Computed values

* Co(0001) in contact with BeAl2O4(100): r²SCAN+rVV10 with HSE06 band edges electron barrier 5.11 eV
* Au(111) in contact with polar orthorhombic hafnia-type ZrO2(210): r²SCAN+rVV10 with HSE06 band edges electron barrier 2.80 eV; vs experimental value: Au on ZrO2: Schottky barrier for electrons 3.5 eV (ALD film on (100) Si, internal photoemission)